H-terminated Si0.5Ge0.5(100)-(2×1) (one H per dimer atom), reaction Si-H* + SiHCl3 → Si-Cl* + SiH2Cl2, 1.22 nm² periodic slab, gas held at 10 Pa; transition-state theory on optB88-vdW//r2SCAN+rVV10 (remark: r2SCAN+rVV10 missed its lab check on sticking probabilities; one random arrangement of the alloy; with estimated vibrations); log10 of the rate constant of the reaction from the adsorbed state in s⁻¹ (250 °C): -2.0
bare (110)-oriented molybdenum surface, surface Mo atom (bonded to 10 Mo, and to N of the adsorbate; 0.1 Å above the adsorbate-free surface's top heavy atom) beside intact adsorbed NEt3, coverage = 0.89/nm2; r2SCAN+rVV10; shortest bond length Mo-Mo: 2.72 Å; longest bond length Mo-Mo: 3.19 Å; bond length Mo-N (to the adsorbate): 2.50 Å
the gas-phase reaction HfCp2Cl2 + Si(OH)3(Si(OH)3) → Hf(Si(OH)3)Cp2Cl + SiCl(OH)3, second reactant: a molecular model of an oxygen vacancy, which is an Si-Si bond; surface modeled: silica; transition-state theory with Eckart tunneling on ωB97M-V//ωB97X-D3(BJ) (remark: not checked against measurements; another of the model's groups binds in the highest saddle, which may lie too low); log10 of the reaction probability per collision (100 °C, high-pressure limit): -22.0; log10 of the reaction probability per collision (200 °C, high-pressure limit): -19.2; log10 of the reaction probability per collision (300 °C, high-pressure limit): -17.3; log10 of the reaction probability per collision (400 °C, high-pressure limit): -16.0
interstitial H near the Si3N4/Si(001) interface, 0.3 Å into the Si from interface 2, bonded to 1 N at charge +1, bonded to 1 Si at charge -1; DFT-r2SCAN (remark: one site in one model; the H stays a proton, with its electrons on the stack's own atoms; the same calculation in HSE06 missed its lab check); effective correlation energy U (charge 0): -0.56 eV
amorphous SiO2 with 4.1 OH per nm², reaction O-H* + HfCl4 → O-HfCl3* + HCl at a full inhibitor layer of bis(dimethylamino)dimethylsilane (bound by SiMe2(NMe2)2 + H* → SiC4H12N* + C2H7N; 2.1 per nm²), 1.45 nm² cell, gas at 10 Pa; transition-state theory on optB88-vdW//r2SCAN+rVV10 (remark: not checked against measurements; from a constrained structure, not a true saddle; one patch of a glass that a learned potential made; the slab has a lower form; the top may be a constrained point on the way into the layer; with estimated vibrations); log10 of the net rate per site in s⁻¹, ignoring competing reactions (150 °C): 4.1; log10 of the net rate per site in s⁻¹, ignoring competing reactions (250 °C): 3.7; log10 of the net rate per site in s⁻¹, ignoring competing reactions (350 °C): 3.1
an extra Li atom in amorphous sp²-bonded BN, charge +1, Fermi level at mid-gap, mean over cells' lowest sites; HSE06 on r2SCAN geometries (remark: not checked against measurements; the glass is a bond-switching model; the glass settled further in some cells); solution energy (against a free Li atom): -3.43 eV
a-InGaZnO4 (low density, 5.24 g/cc), Ga atom (bonded to 4 O; 3.22 Å from the defect) at interstitial H (charge +1; as a hydroxyl; nearest metals Zn at 2.6 Å, Zn at 2.6 Å, In at 2.8 Å, In at 2.9 Å and Ga at 3.2 Å); HSE06 on r2SCAN geometries (remark: such values missed their lab check; a learned potential made the glass); quadrupole coupling C_Q of ⁷¹Ga: 21.5 MHz
AlMe2Cl adsorbed on bare β-Mo2N(001), molecular adsorbate, areal density 0.69 nm⁻²; vdW-DF2 (remark: the same calculation in r2SCAN+rVV10 missed its lab check; the surface is metastable, as it has a lower form); adsorption energy (against half a free [AlMe2Cl]2 molecule): -0.94 eV
amorphous In-Ga-Zn-O (In:Ga:Zn = 1:3:6), Ga atom (neighbours O at 1.80, 1.81 and 1.87 Å; H at 1.65 Å; nearest metal Zn at 2.64 Å; 1.65 Å from the defect) at an O vacancy holding one H (charge +1; as H on metal; the missing O was bonded to 2 Ga and 2 Zn; nearest metals Ga at 1.9 Å, Zn at 2.1 Å, Zn at 2.5 Å, Ga at 3.0 Å and Zn at 3.1 Å); HSE06 on r2SCAN geometries (remark: such values missed their lab check; a learned potential made the glass); quadrupole coupling C_Q of ⁷¹Ga: 16.2 MHz; field-gradient asymmetry η: 0.44
wurtzite GaN alloyed with Be and Hf at 25% and 25% of the cation sites, respectively, zero stress, one Ga24Be12Hf12N48 special quasirandom structure (SQS); DFT-PBEsol (remark: not checked against measurements); longitudinal sound speed along c at open circuit: 6.04 km/s
gaseous InF(OH)2, name: fluorodihydroxoindium; ωB97X-D3(BJ); Hirshfeld charge on the In atom: 0.87 e; Hirshfeld charge on the F atom: -0.38 e; Hirshfeld charge on each hydroxo ligand: -0.25 e
aqueous oxidation of the Si-P bond of SiH2(OH)-PH2 (a cluster model of phosphorus-doped silicon) by peracetic acid, multistep oxidation in 1 M etchant with 3 extra explicit solvent waters; r2SCAN-D4/SMD//B3LYP-D4 (remark: this method missed its lab check; the change with temperature is unreliable; B3LYP-D4 and ωB97M-V disagree, so the saddle may be misplaced); log10 of the Eyring rate per bond in s⁻¹ (80 °C, 1 mol/L of etchant): 4.6